amorphous GeS2, reaction Ge-S + H2O → Ge-OH + H-S of one molecule with one Ge-S bond, at one 2.23 Å bond picked as typical, with the attacked Ge bonded to 4 S, and the leaving S to 2 Ge at an angle of 109° to the bond, at the transition state by r2SCAN+rVV10 (remark: a learned potential made the glass) => Bader charge of the attacked Ge 1.57 e, Bader charge of the leaving S -0.80 e, Bader charge of the molecule's O -1.25 e, Bader charge of the transferred H 0.59 e
methyl-terminated amorphous SiO2 with residual OH (2.8 Si-CH3 and 1.4 OH per nm²), a model of SiOCH, full inhibitor layer of methoxytrimethylsilane (bound by SiMe3(OMe) + H* → SiC3H9* + CH4O), 1.45 nm² cell, 0.7 molecules per nm² by r2SCAN+rVV10 (remark: another form might fill its gaps; one patch of a glass that a learned potential made; the slab may have a lower form; this layer may not form) => mean length of the Si-O bonds to the surface 1.66 Å, mean Bader charge of a molecule's largest adsorbed fragment 0.87 e, change in the cell's dipole moment from the uninhibited surface (positive if its positive end points outward) 0.18 e Å
ruthenium monosilicide (Pm-3m), free-standing (110) nanofilm (thickness 0.82 nm), 4 atomic layers, 300 K, current along [001] by r2SCAN (remark: not checked against measurements) => ballistic conductance per width (Fermi level shifted by -0.2 eV) 8.05 G₀/nm, ballistic conductance per width (Fermi level shifted by -0.1 eV) 8.29 G₀/nm, ballistic conductance per width (Fermi level shifted by +0.1 eV) 8.54 G₀/nm, ballistic conductance per width (Fermi level shifted by +0.2 eV) 8.27 G₀/nm
diffusion of Te along the fcc Ag Σ5 (310)[001] symmetric tilt GB by RPBE (remark: the same calculation in r2SCAN missed its lab check) => activation energy including any defect formation (along [001]) 0.70 eV, activation energy including any defect formation (along [1-30]) 0.80 eV, activation energy in the easiest direction minus the bulk's -0.29 eV, activation energy in the easiest direction minus the bulk's, plus the segregation energy -0.76 eV
4H-silicon carbide (P63mc), complex formed by a titanium dopant on a silicon site and the silicon vacancy, 4H polytype, charge -3, spin 1/2, on the hexagonal site of Si and the quasi-cubic site of Si, about C1 symmetry, nucleus: Ti with 4 C at 1.85 to 2.19 Å, part of the defect, 4.32 Å from the atom with the most spin by PBEsol on HSE06 geometries (remark: not checked against measurements) => quadrupole coupling eQVzz/h of ⁴⁷Ti -50.7 MHz
MoO2Br2* dissociation to MoO2Br* + Br* on O/Mo(110) with 6.2 O atoms/nm², 1.12 nm² cell by rev-vdW-DF2 (remark: this method missed its lab check on clean surfaces' barriers; the layer rearranges into a higher form than its reference, and a lower one may exist) => energy of the transition state relative to the gas-phase reactant -3.85 eV, energy of the transition state less that on the clean surface, both relative to the gas 1.33 eV
InGaZnO4 with an amorphous structure, In atom (bonded to 5 O; 3.78 Å from the defect) at an O vacancy holding one H (charge +1; as H on metal; the missing O was bonded to 1 In, 1 Ga and 1 Zn; nearest metals Ga at 1.8 Å, Zn at 2.1 Å, In at 2.4 Å, Zn at 3.0 Å and Ga at 3.5 Å) by r2SCAN (remark: not checked against measurements; a learned potential made the glass; includes a lasting rearrangement of the glass; without the cell's charged background, about 0.2 eV higher per unit of positive charge; with the core hole its sign may differ) => initial-state In 1s binding-energy shift (relative to its element's mean in the defect-free film) 0.06 eV, initial-state In 1s binding-energy shift (relative to the same atom without the defect) 0.09 eV
gas-phase dissociative electron attachment e⁻ + CuCl(NMe3) → Cu(NMe3) + Cl⁻ by B2GP-PLYP-D3(BJ)//ωB97X-D3(BJ) (remark: not checked against measurements) => thermochemical threshold energy at 0 K 1.52 eV
zinc-blende SiGe, copper dopant on a silicon site, an ordered alloy, charge -2, spin 1/2, about Cs symmetry, nucleus: Cu with 4 Ge at 2.32 to 2.36 Å, part of the defect, 2.36 Å from the atom with the most spin by PBEsol on HSE06 geometries => net spin on the atom (in its Voronoi cell) 0.166 electrons
HF-induced rupture of the Si–Si bond in the model silicon cluster Si(SiH3)F2-SiH3 in water with HCl present, 3 further explicit waters, etchant at 1 mol/L, its parts already together, associative path by ωB97M-V/SMD//B3LYP-D4 (remark: this method missed its lab check; the change with temperature is unreliable) => Gibbs energy barrier at 80 °C (largest rise from the reactants or any minimum reached first) 114.8 kJ/mol, log10 of the Eyring rate per bond in s⁻¹ (80 °C, 1 mol/L of preassociated etchant) -4.1
gaseous TiCl3(OH)⁻, doublet, anion of: trichloro(hydroxo)titanium by ωB97X-D3(BJ) => highest Hirshfeld spin population on one Cl atom 0.04, Hirshfeld spin population on the hydroxo ligand 0.01
wurtzite-structure AlN containing 6.25 at.% zinc and 2.08 at.% molybdenum relative to total cations, stress-free, one quasi-random Al44Zn3MoN48 cell, single domain by PBEsol (remark: not checked against measurements) => elastic constant C11 359 GPa, elastic constant C12 135 GPa, elastic constant C13 107 GPa, elastic constant C33 322 GPa, elastic constant C44 102 GPa
the reaction NH2N* → NHN* + H* on Ru(10-11) by optB88-vdW//rev-vdW-DF2 (remark: the same calculation in rev-vdW-DF2 missed its lab check) => activation barrier from the adsorbed reactant 0.79 eV
reaction N2H4* + F* → NH2NH* + HF* on the Rh(111) surface by harmonic transition-state theory on optB88-vdW//rev-vdW-DF2 (remark: the same calculation in rev-vdW-DF2 missed its lab check on barriers; a lower minimum lies just before the saddle) => log10 of the forward rate constant in s⁻¹ (200 °C, per site at unit coverages) 12.9, log10 of the forward rate constant in s⁻¹ (300 °C, per site at unit coverages) 12.9, log10 of the forward rate constant in s⁻¹ (400 °C, per site at unit coverages) 12.9
SiH3(NMe2) adsorbed on bare RuAl(110), coverage 1.00 per nm², intact by vdW-DF2 (remark: the same calculation in r2SCAN+rVV10 missed its lab check; at best metastable, as a reacted form is lower in r2SCAN+rVV10) => adsorption energy (negative if bound) -0.62 eV
zirconium vacancy at the silicon-terminated (010) face of ZrSi in the CrB structure, ideal cut, lowest-energy termination by RPBE (remark: the same calculation in r2SCAN missed its lab check on pure metals' adatoms) => migration barrier (along [001]) 2.38 eV, activation energy of diffusion, formation plus migration (along [001], stoichiometric crystal at 300 °C) 4.50 eV, migration barrier counted from the lowest metastable state on its path (along [001]) 1.76 eV, migration barrier (across [001]) 2.53 eV, activation energy of diffusion, formation plus migration (across [001], stoichiometric crystal at 300 °C) 4.65 eV, migration barrier counted from the lowest metastable state on its path (across [001]) 1.85 eV